First-principles data

Task: estimate the r2SCAN+rVV10 result for the band of the antisymmetric C-H stretch of CH3 bonded to N (the lower in wavenumber of 2 such; 6 modes per cell) at the reacting site after the step O-H* + HfCp(NMe2)3 → O-Hf(NMe2)3* + CpH on (101) surface of α-cristobalite SiO2 with 4.9 Q³ silanols/nm² (1.6 nm² surface cell) (remark: such values missed their lab check in r2SCAN+rVV10; the product may have lower forms).
Answer: harmonic vibrational frequency (intensity-weighted average) 2979 cm-1, band position with Morse anharmonic correction 2844 cm-1 and harmonic frequency with H replaced by D 2205 cm-1

Q: What does PBEsol on HSE06 geometries give for the Sc_Si defect in 3C-CSi (F-43m) (3C polytype, charge 0, spin 1/2, about C3v symmetry, nucleus: Si with 4 C at 1.88 to 1.89 Å, 3.3 Å from the atom with the most spin, mean of 3 alike)?
A: The N↑ − N↓ in the atom's Voronoi cell is 0.000 electrons.

Q: What does transition-state theory on r2SCAN+rVV10 give for Ag₁ on H-passivated diamond(111) (one H per top C atom) (remark: this method missed its lab check on barriers; a barrier under about 0.01 eV isn't resolved; the search for paths was incomplete; a saddle lies slightly off the traced path; the prefactor is assumed, and may be tenfold off; only a scale, as the barrier is under 3 kT)?
A: The surface-diffusion hop rate per path, lowest-barrier direction, 25 °C is 4.9e+12 s⁻¹, the surface-diffusion hop rate per path, lowest-barrier direction, 100 °C is 6.5e+12 s⁻¹, the surface-diffusion hop rate per path, lowest-barrier direction, 250 °C is 9.5e+12 s⁻¹ and the surface-diffusion hop rate per path, lowest-barrier direction, 400 °C is 1.3e+13 s⁻¹.

Task: estimate the transition-state theory on rev-vdW-DF2 result for Ir adatom on monolayer MoS2, biaxial tensile strain ε = 3%, single-adatom limit (remark: the same calculation in r2SCAN+rVV10 missed its lab check on barriers; the prefactor is assumed, and may be tenfold off).
Answer: surface-diffusion hop rate per path, lowest-barrier direction, 25 °C 940 s⁻¹, surface-diffusion hop rate per path, lowest-barrier direction, 100 °C 110000 s⁻¹, surface-diffusion hop rate per path, lowest-barrier direction, 250 °C 2.8e+07 s⁻¹ and surface-diffusion hop rate per path, lowest-barrier direction, 400 °C 6.3e+08 s⁻¹

Q: What does rev-vdW-DF2 give for the transition state for diffusion of O into the Si-terminated C49-TiSi2(021) surface (axes a < c < b, the most weakly bound atom of an adsorbed layer of 4.9 O atoms/nm² (4 per cell), with the others left on the surface, between its most stable site on the surface and that up to 2.37 Å deep) (remark: the real surface would probably be partly covered by its own adatoms)?
A: The lower of the two O vibrational frequencies perpendicular to the path (host atoms fixed) is 264 cm-1 and the O local vibrational mode (LVM) frequency, higher of two normal to the migration path, host frozen is 672 cm-1.

Task: estimate the r2SCAN+rVV10 result for a free-standing (100) slab of polar orthorhombic (Pca21) ZrO2 with 6 cation layers (c-polar, clean 1×2 slab cell, 1 Sn substituting Zr per 51 Å² cell, dopants in the top cation layer) (remark: not checked against measurements; the doped film is only metastable).
Answer: solution energy (taking up rutile SnO2 and giving off monoclinic ZrO2) -0.020 eV per Sn and dopant-induced shift in the vacuum-level step ΔE_vac (dopant side minus far side) -0.10 eV

Q: What does HSE06 give for the Cu_Zn-In_Zn complex in wurtzite OZn (P6_3mc) (charge +1, spin 1/2, about C1 symmetry, nucleus: Zn with 4 O at 1.94 to 2.00 Å, 3.34 Å from the atom with the most spin)?
A: The N↑ − N↓ in the atom's Voronoi cell is -0.001 electrons and the d contribution to the site's PAW-sphere spin magnetisation is 0.001 electrons.

Q: What does r2SCAN+rVV10 on rescaled r2SCAN geometries give for P_i migration in Ni2Si (Pnma) (in its equilibrium configuration P kicks out a host Si atom and occupies its site) (remark: not checked against measurements; the lowest interstitial has a host atom off its site, which may take a high barrier to reach; in the undisturbed crystal it would dissolve less, bind to vacancies more strongly and perhaps move faster; the small cell strains the saddle, raising its energy; reaching this path from the most stable site may cost more)?
A: The diffusion barrier along [010] without ZPE correction is 0.89 eV and the energy barrier for [010] diffusion with zero-point vibrational energy from r2SCAN is 0.87 eV.